First-principles data

DFT-PBEsol run on rhombohedral EuOF finished: volume per atom = 13.8 A^3/atom
AM05 run on ordered NiGe₀.₅Si₀.₅ (Pmn2₁, no. 31) finished: density of states N(E) averaged over approximately E_F ± 0.4 eV = 0.286 states/eV per atom
MACE-MPA-0+D3(BJ) (machine-learned potential) run on Hf₂SnS₂Se₄ (P3m1, no. 156), under uniaxial strain of +2% in the [112̄0] direction finished: energy difference ΔE with respect to the unstrained lattice = 3.069 meV per atom, uniaxial stress (+ tensile, − compressive) = 2.043 GPa
MGGAC run on MgVO2 (C2/m), +2% uniaxial strain along [100] finished: maximum local spin moment = 2.553 μ_B
hybrid DFT (HSE06) run on Ti₃Te (Pm3̄m, no. 221) (remark: doubtful: it includes the strain energy of another functional's geometry) finished: ΔE relative to Pm3̄n = 12.30 meV per atom
rev-vdW-DF2 run on ordered Si₀.₅Sn₀.₅ (Iba2, no. 45) finished: density of states N(E) averaged over approximately E_F ± 0.2 eV = 0.210 states/eV per atom
hybrid DFT (HSE06) run on Rb3CuI2 (Immm) finished: theoretical energy band gap = 2.67 eV
hybrid DFT (HSE06) run on AgAlSnTe₄ (I4̄, no. 82) finished: theoretical energy band gap = 1.32 eV
HISS run on MoPd₃ (Pmmn, no. 59) finished: theoretical energy band gap = 0.00 eV
DFT (r2SCAN) run on BaAuSi (Pmma, no. 51) finished: ΔH_f = -0.64 eV/atom
DFT (r2SCAN) run on ordered Mg₀.₇₅Cd₀.₂₅Te (P4̄3m, no. 215), under uniaxial strain of -1% in the [111] direction finished: minimum optical phonon frequency ω_min at the Γ point (imaginary modes negative) = 45.55 cm-1, isotropic average of the lattice thermal conductivity tensor at room temperature = 7.359 W/m-K, phonon thermal conductivity perpendicular to the c-axis at room temperature = 7.390 W/m-K, c-axis κ_lat at room temperature = 7.297 W/m-K, mean phonon thermal conductivity κ_ph at room temperature, excluding phonon-isotope scattering = 7.575 W/m-K
r2SCAN+rVV10 run on WF₃ (C2/m, no. 12), (001) in-plane biaxial strain of +2.4% finished: distance from W to its farthest first-shell neighbor = 2.067 Å, (001) out-of-plane strain = -1.382 %
vdW-DF2 run on Pb₃Nb₂O₈ (R3̄m, no. 166) finished: ΔH_f = -2.32 eV/atom
DFT (r2SCAN) run on La5YO9 (P3m1) finished: volume per atom = 16.0 A^3/atom
r2SCAN+D4 run on CsH₂I (Pmmn, no. 59) finished: theoretical energy band gap = 4.84 eV
DFT-PBEsol run on AlNbO4 (F-43m) (remark: without LO-TO splitting) finished: top zone-centre optical mode = 1031 cm-1
HSE12s run on BaAu2In2 (I4/mmm) finished: density of states N(E) averaged over approximately E_F ± 0.2 eV = 0.494 states/eV per atom, VRH shear modulus G = 19.11 GPa, VRH Young's modulus = 51.27 GPa, stiffness matrix element C11 = 78.96 GPa, stiffness matrix element C12 = 29.97 GPa, stiffness matrix element C13 = 48.62 GPa
HISS run on Ga₂AlAsSb₂ (Imm2, no. 44) finished: theoretical energy band gap = 1.24 eV
hybrid DFT (HSE06) run on ZnAl₄As₄S (R3m, no. 160), (0001) in-plane biaxial strain of +2.4%, no out-of-plane cell relaxation finished: theoretical direct gap E_g,dir = 2.182 eV
MS2 run on Cs₂Sn₂PSb (P3m1, no. 156) finished: theoretical energy band gap = 0.47 eV
DD-r2SCANH run on AgSiP (R3m) finished: theoretical direct gap E_g,dir = 1.653 eV
WC run on ZnSe (P6₃/mmc, no. 194) finished: density of states N(E) averaged over approximately E_F ± 0.2 eV = 0.121 states/eV per atom
PBEsol+DMFT run on BaMo₂O₄ (Imma, no. 74) finished: largest long-lived d-shell local moment in the paramagnetic state = 2.697 μ_B, highest instantaneous on-site magnetic moment of the d electrons = 2.884 μ_B
hybrid DFT (HSE06) run on Ti4N2AsSb (P-6m2) finished: ΔH_f = -1.25 eV/atom
DFT-PBEsol run on Ba₄AsTe₂I (I4/mmm, no. 139), in the Ba₄SbTe₂I lattice finished: minimum optical phonon frequency ω_min at the Γ point (imaginary modes negative) = 38.74 cm-1
PBEsol+SOC run on Zr₂MgAl (Cmmm, no. 65) finished: density of states N(E) averaged over approximately E_F ± 0.2 eV = 0.812 states/eV per atom
DFT-PBEsol run on ordered K₀.₂Na₀.₈Br (R3̄m, no. 166) finished: stiffness matrix element C13 = 14.67 GPa, stiffness matrix element C33 = 32.09 GPa, stiffness matrix element C44 = 14.45 GPa, Poisson's ratio ν_H in the Hill approximation = 0.268, polycrystalline longitudinal elastic wave velocity v_l = 3.305 km s⁻¹, transverse elastic wave velocity in the polycrystal = 1.861 km s⁻¹
rVV10 run on Sr₂BrClI₂ (Cm, no. 8) finished: highest zone-center phonon frequency of the computed cell = 174.9 cm-1
MACE-MPA-0 (machine-learned potential) run on Hf₄ZnC₂S (P6̄m2, no. 187) (remark: without LO-TO splitting) finished: top zone-centre optical mode = 452 cm-1
DFT-PBEsol run on Mg₃ZnAl₃Ge₂ (P6̄2m, no. 189) finished: intrinsic resistivity at 300 K = 21.9 uOhm cm
rSCAN run on CaAu₂In (Fm3̄m, no. 225) finished: volume per atom = 21.4 A^3/atom
DFT (LDA) run on CdAlPSe (R3m) finished: hole conductivity effective mass (directional harmonic mean) = 0.278 mₑ